r2SCAN run on diffusion of the interstitial O along the Σ3 (112)[1-10] symmetric tilt grain boundary in CsCl-type RhAl (remark: not checked against measurements) finished: energy of the defect at the boundary minus that of the same defect in bulk RhAl = -1.74 eV